Simulation summary

Calculations on the (Nᵢ–Sn(Si)) defect complex in c-silicon (charge +1, atom: N with 3 Si at 1.71 to 1.76 Å, part of the defect) with r²SCAN ΔSCF (remark: such values missed their lab check; one k-point can split like atoms by about 0.3 eV) yield a N 1s core-level binding energy shift relative to substitutional N on the Si site in charge state -1 of 0.56 eV, an initial-state contribution to the N 1s core-level shift relative to substitutional N on the Si site in charge state -1 of 0.19 eV and a N 1s XPS shift due to final-state effects (referenced to nitrogen substituting for silicon in the -1 charge state) of 0.37 eV.
Calculations on the gas-phase dissociative ionization e⁻ + AlMe2(nPr) → AlMe2 + nPr⁺ (rearranged) + 2 e⁻ with PBE0-D3(BJ)//ωB97X-D3(BJ) (remark: not checked against measurements) yield a 0 K thermochemical threshold energy of 10.35 eV.
With DFT (LDA), we obtain for (Mg, Nb) co-doped monoclinic ZrO₂ (P21/c) with 3.12% Mg and 6.25% Nb on the cation sites (zero stress, one Zr₂₉Nb₂MgO₆₄ special quasirandom structure (SQS)) (remark: not checked against measurements) a computed bandgap (counting any defect levels) of 3.09 eV.
Calculations on Si₂H₆ on the bare (110) surface of rutile SnO₂ (coverage 0.78 per nm², reacted: split into 2 × SiH3 (on O), 1 Si-Si bond opened) with RPBE-D3//r²SCAN+rVV10 (remark: not checked against measurements; electrons probably enter the slab's conduction band, so it's sensitive to the cell and method; depends on the slab's thickness; other products may be lower) yield an E_ads for reactive adsorption from the gas phase (negative if exothermic) of -3.67 eV.
With ωB97M-V without VV10//ωB97X-D3(BJ), we obtain for gaseous ZnHEt (name: ethylhydridozinc) (remark: not checked against measurements) a static isotropic electronic polarizability α_iso of 7.90 Å3.
Calculations on gaseous Se(NH2)(OiPr) (name: amido(isopropoxo)selenium) with binary-encounter-Bethe (BEB) theory on Hartree-Fock orbitals with an ωB97M-V threshold (remark: not checked against measurements) yield a total electron-impact ionization cross section at the peak of 15.6 Å² and a position of the maximum in the electron ionisation cross-section of 76 eV.
Calculations on H at an interstitial site in amorphous In-Ga-Zn oxide (In:Ga:Zn = 1:1:2 at. ratio) (162-atom supercell, sample 4) with DFT-r2SCAN (remark: a learned potential made the glass; not checked against measurements) yield a ⟨E⟩ over all O sites minus E of the most stable configuration found, charge state +1 of 0.98 eV and a root-mean-square deviation of the site energy from its mean over all O sites, q = +1 of 0.35 eV.
With r²SCAN+rVV10, we obtain for the etch step HCl(g) → Cl (on 1 Zr) + H (on 1 N) (HCl splitting its H-Cl bond, starting over Zr and N) on bare (100) facet of ZrN (1.36 nm² surface cell) (remark: not checked against measurements; no saddle was found) a ΔE‡ relative to the initial state of 0.00 eV.
With r²SCAN on HSE06 geometries, we obtain for interstitial Ga in zinc-blende GaP (F-43m) (charge 0, spin 1/2, about Cs symmetry, nucleus: P with 4 Ga at 2.36 to 2.38 Å, 3.45 Å from the atom with the most spin, mean of 2 alike) (remark: this charge is never the stable one; the state is in doubt) an atomic spin population (Voronoi partitioning) of 0.019 electrons.
Calculations on an O atom (bonded to 2 Ga and 1 Zn at 1.78 to 1.98 Å) in amorphous 2:2:1 indium-gallium-zinc oxide (quenched sample no. 5, free of defects) with LAK on r²SCAN geometries (remark: such values missed their lab check; a learned potential made the glass) yield a C_Q(¹⁷O) of -3.99 MHz.
With ωB97M-V//ωB97X-D3(BJ), we obtain for gaseous ZrOI2 (name: diiodooxozirconium) a Zr(4d) character of the attached electron's orbital at the anion's equilibrium geometry of 69 %, a Zr(5s) character of the attached electron's orbital at the anion's equilibrium geometry of 26 % and a root-mean-square (RMS) radius of the orbital occupied by the extra electron in the geometry-optimized anion of 1.7 Å.
Calculations on the gas-phase ion-pair formation e⁻ + SiCl3(OMe) → SiCl2(OMe)⁺ + Cl⁻ + e⁻ with PBE0-D3(BJ)//ωB97X-D3(BJ) (remark: not checked against measurements) yield a 0 K thermochemical threshold energy of 8.53 eV.
With DFT-r2SCAN, we obtain for an O atom (bonded to 2 In and 1 Zn; 3.62 Å from the defect) at interstitial H (charge -1; as a hydroxyl; nearest metals Zn at 2.3 Å, In at 2.6 Å, In at 2.7 Å, In at 2.8 Å and Ga at 2.9 Å) in low-density a-InGaZnO₄ (ρ = 4.75 g/cm³) (remark: such values missed their lab check; a learned potential made the glass; metals trap two of the electrons, and in HSE06 such forms are almost never as stable as charge +1; includes a lasting rearrangement of the glass) a C_Q(¹⁷O) of 4.51 MHz and an electric field gradient asymmetry parameter of 0.67.
With r²SCAN+rVV10, we obtain for hydroxylated α-Al₂O₃(0001) (15.3 μ-OH nm⁻²) after Br-for-OH substitution at 10.2 nm⁻² (1.37 nm² surface cell) (remark: a rebuilt layer, which a real surface needn't reach; from a provisional projection) a back-bond strength as mean ICOHP before modification, Al–O bonds that stay intact at surface Al bonding to 1 added Br of -4.74 eV and a mean ICOHP per intact Al–O back bond in the modified surface, surface Al carrying 1 added Br of -5.00 eV.
With DFT-r2SCAN, we obtain for cleavage along the (101̄1) plane of silicon carbide (P6₃mc) (4H, interlayer spacing 0.48 Å at the cut, complementary Si- and C-terminated faces) a rigid decohesion energy at an opening of 1.4 Å of 6.889 J/m², a rigid decohesion energy at an opening of 1.9 Å of 7.808 J/m², a rigid decohesion energy at an opening of 2.6 Å of 8.127 J/m² and a rigid decohesion energy at an opening of 3.6 Å of 8.237 J/m².
With r²SCAN+rVV10//rev-vdW-DF2, we obtain for MoO₂Cl₂* → MoOCl₂* + O* on Si-terminated tetragonal MoSi₂(112) with 16.9 preadsorbed Si atoms/nm² (surface cell area 1.24 nm²) (remark: the same calculation in rev-vdW-DF2 missed its lab check on clean surfaces' barriers; the layer has a lower arrangement that the search missed; the saddle has no imaginary mode on a rigid slab; the surface itself rearranges; counts from the reactant's rearranged layer; the top may be too high, as its layer is in a higher form than the reactant's; the clean surface was searched harder than the layer; the saddle is mainly another motion than the bond's breaking; further bonds break past the saddle) a coverage-induced shift of the transition-state energy from its clean-surface value, both relative to the gas phase of 0.43 eV.
With rev-vdW-DF2//r²SCAN+rVV10, we obtain for the reaction [C6H17N2Si]* + Ru(cymene)(chd) → [C6H17N2Si]Ru(cymene)* + chd (Ru(cymene)(chd) = (1,3-cyclohexadiene)(p-cymene)ruthenium) at a full inhibitor layer of bis(dimethylamino)dimethylsilane (bound by SiMe2(NMe2)2 → SiC6H17N2* + ½ H2; 1.9 per nm²) on bare (0001) face of ruthenium (1.57 nm² supercell) (remark: not checked against measurements) an energy of the separated products relative to the separated reactants of 2.65 eV.
With HSE06 ΔSCF on r²SCAN+rVV10 geometries, we obtain for a Hf atom (bonded to 4 F, and to 2 O of the surface) of intact adsorbed HfF4 on hydroxylated m-HfO₂(1̄11) with terminal and bridging OH coverages of 2.3 and 2.3 nm⁻² (surface coverage 0.76 nm⁻²) (remark: its lab check passed, but had no case like this; less sure for a transition metal in a compound) a Hf 4f7/2 binding energy shift relative to the substrate peak of 1.04 eV.
Calculations on H at an interstitial site in amorphous In-Ga-Zn oxide (In:Ga:Zn = 4:1:1 at. ratio) (E_F at CBM, ½H₂ as reference state, 174-atom structure no. 4) with HSE06 (relaxed in HSE06) (remark: a learned potential made the glass; the activation energy is too high, to judge by measurements) yield a sum of the lowest formation energy and the long-range migration barrier, charge +1 of -0.07 eV.
Calculations on one impact of a neutral 25 eV Ar atom on uncovered Cu(111) substrate (incident along the normal, on a line that passes 0.71 Å from Cu at the top and 1.90 Å from Cu at the top, slab at 0 K, at the moment of the greatest force on the projectile) with DFT-r2SCAN (remark: not checked against measurements; one trajectory, not a mean) yield a potential energy with respect to the substrate at rest and the projectile at infinite separation of 13.87 eV.
With r²SCAN+rVV10, we obtain for one HCl molecule in amorphous carbon-doped silicon oxide (SiCOH) with a methyl/Si molar ratio of unity (represented by Si₂₂C₂₂O₃₃H₆₆) (at the saddle point of the hop through one cell's limiting aperture, centered 1.96 Å from the closest atom of the undeformed glass, nearest contact H–O 1.68 Å) (remark: the glass is a bond-switching model; one of the path's saddles is unconfirmed, so the barrier may be too low; a lower path may be missing) a QTAIM charge of the molecule of -0.03 e, a molecular bond distance d_mol of 1.318 Å, a max. atomic displ. (host atoms) of 1.05 Å and a ΔE_strain of the amorphous host of 0.38 eV.
With LAK on r²SCAN geometries, we obtain for a Ga atom (neighbours O at 1.82, 1.90 and 1.93 Å; H at 2.03 Å; nearest metal Ga at 2.87 Å; 1.67 Å from the defect) at an O vacancy holding one H (charge 0; as H on metal; the missing O was bonded to 3 Ga; nearest metals Ga at 1.3 Å, Ga at 1.7 Å, Ga at 2.8 Å, Ga at 3.3 Å and Ga at 3.5 Å) in a-GaZnO (Ga:Zn = 5:1) (remark: a learned potential made the glass; this form is never the stable one in HSE06) a l = 0 component of the spin population in the atom's PAW augmentation sphere of 0.031 electrons, an on-site p spin magnetisation within the PAW radius of 0.040 electrons and a d contribution to the atomic spin moment inside the PAW sphere of 0.011 electrons.
Calculations on the P(Te) defect in hexagonal molybdenum ditelluride (atoms exchanged with reservoirs of the pure elements) with r²SCAN+rVV10 with HSE06 band edges (remark: not checked against measurements) yield an energy of defect formation with the Fermi level at the gap centre of 0.51 eV and a favoured charge state with the Fermi energy at the middle of the band gap of -1 e.
With DFT-HSE06, we obtain for P21/c HfO₂ with 9.38% of the cations replaced by Ba, charge-balanced by O vacancies at 4.69% site concentration (zero stress, one Hf₂₉Ba₃O₆₁ special quasirandom structure (SQS)) a mean static dielectric constant at fixed strain of 18.4, a minimum principal value of the static relative permittivity tensor at fixed strain of 15.8, a middle eigenvalue of the static dielectric tensor at fixed strain of 18.8 and a largest principal static dielectric constant at fixed strain of 20.8.
With ωB97X-D3(BJ), we obtain for gaseous CdS⁺ (doublet, cation of: cadmium monosulfide) a ZPE of 0.023 eV and a harmonic frequency of 366 1/cm.
Calculations on the Auᵢ defect in beta-silicon nitride (energetically preferred configuration in each charge state) with DFT-HSE06 (remark: the supercell may bias an open shell's anisotropy; not checked against measurements) yield a Fermi level above E_V at which the stable charge state changes between +1 and 0, for a hydrostatic volume change of -1.5% of 3.309 eV, a Fermi level above E_V at which the stable charge state changes between +1 and 0, for a hydrostatic volume change of +1.5% of 3.284 eV, a (+1/0) charge transition level above the VBM at -2% biaxial strain in the (001) plane of 3.309 eV, a (+1/0) charge transition level above the VBM at +2% biaxial strain in the (001) plane of 3.263 eV, a (+1/0) charge transition level above the VBM at -1% strain under uniaxial stress along [100] of 3.293 eV and a (+1/0) charge transition level above the VBM at +1% strain under uniaxial stress along [100] of 3.287 eV.
Calculations on gaseous BH2(NMe3) (name: dihydrido(trimethylamine)boron) with ωB97M-V//ωB97X-D3(BJ) (remark: not checked against measurements) yield an ionisation energy (vertical) of 5.61 eV and an adiabatic ionisation energy of 5.05 eV.
With r²SCAN+rVV10, we obtain for the reaction NH3(g) → NH2* + H* (dissociative adsorption; NH2 goes to the Ga atom and H to the N atom) at two bonded surface atoms (bare Ga and bare N) on clean (101̄0) surface of GaN strained in-plane by −3.0% (1.24 nm² surface cell) (remark: not checked against measurements) a reactant adsorption energy (negative if bound) of -1.76 eV and an energy change on going from the separated reactants to the product of -2.53 eV.
With DFT-PBEsol, we obtain for the Ruddlesden-Popper phase Ba₂SnO₄ (unstressed I4/mmm phase, ideal Ruddlesden-Popper setting with a ≤ b) (remark: not checked against measurements) an average cation–anion–cation bond angle between linked octahedra of 180.0 °.
Calculations on a single N-for-O substitution in an amorphous oxide with cation composition In:Ga:Zn = 3:2:1 (charge -1, as a nitride ion, with N bonded to Ga at 1.84 Å, Zn at 1.86 Å, In at 2.16 Å, In at 2.33 Å) with DFT-r2SCAN (remark: a learned potential made the glass) yield a largest harmonic vibrational wavenumber with only the defect atoms free to move of 792 1/cm and a q_Bader of that N of -1.54 e.
Calculations on the reaction MoO2Cl2 → MoO2Cl* + Cl* at a full inhibitor layer of hexafluoroacetylacetone (enol) (bound by Hhfac → C5HO2F6* + ½ H2; 2.6 per nm²) on bare (110) face of molybdenum (1.54 nm² surface unit cell, gas-phase pressure of 10 Pa) with transition-state theory on r²SCAN+rVV10 (remark: not checked against measurements; from a constrained structure, not a true saddle; other bonds change too; the top may be a constrained point on the way into the layer; with estimated vibrations) yield a log₁₀ of the net reaction rate per surface site (s⁻¹) at 250 °C, side reactions ignored of -14.5, a log₁₀ of the net reaction rate per surface site (s⁻¹) at 400 °C, side reactions ignored of -11.5 and a log₁₀ of the net reaction rate per surface site (s⁻¹) at 550 °C, side reactions ignored of -9.5.
With RPBE//rev-vdW-DF2, we obtain for Ti(CH3C(CH2)CH3)CpCl2 adsorbed on Al-terminated γ-TiAl(110) (remark: the same calculation in rev-vdW-DF2 missed its lab check) a formation energy relative to Ti(s), CH₄(g), HCl(g) and H₂(g) of 7.31 eV.